Computed values

compound	system	theory	result
aqueous SiH2(OH)-Si(GeH3)3	before any attack on the bond shown by the dash	ωB97M-V/SMD//B3LYP-D4	Si-Si Wiberg bond order (bond to the leaving group) 0.95; intrinsic atomic orbital charge on the central Si 0.90 e; intrinsic atomic orbital charge on the leaving Si -0.11 e; HOMO energy -9.312 eV; LUMO energy (may be a diffuse state) 0.725 eV
second transition state in the aqueous cleavage of the Si-Si bond of Si(SiH3)(PH2)(OH)-SiH3 (a cluster model of silicon with phosphorus) by water	3 further explicit waters, in pure water, associative path; at this point: Si-Si breaks and 2 H transfers	ωB97M-V/SMD//B3LYP-D4	Si-Si Wiberg bond order (bond to the leaving group) 0.17; intrinsic atomic orbital charge on the central Si 1.13 e; intrinsic atomic orbital charge on the leaving Si -0.26 e
transition state in the aqueous oxidation of the Si-Si bond of SiH-Si at a corner of a ten-atom cage cut from silicon and capped with H, as on a (111) face (a cluster model of silicon) by H2O2	3 further explicit waters, etchant at 1 mol/L, one-step oxidation; at this point: 2 Si-O bonds form, Si-Si breaks and O-O breaks	ωB97M-V/SMD//B3LYP-D4	Si-Si Wiberg bond order (bond to the leaving group) 0.80; intrinsic atomic orbital charge on the central Si 0.01 e; intrinsic atomic orbital charge on the leaving Si 0.47 e; Si-O Wiberg bond order (forming bond) 0.11
second intermediate in the aqueous oxidation of the Si-Si bond of Si(OH)3-SiH3 (a cluster model of silicon) by H2O2	3 further explicit waters, etchant at 1 mol/L, multistep oxidation; at this point: adduct	ωB97M-V/SMD//B3LYP-D4	Si-Si Wiberg bond order (bond to the leaving group) 0.88; intrinsic atomic orbital charge on the central Si 1.49 e; intrinsic atomic orbital charge on the leaving Si 0.31 e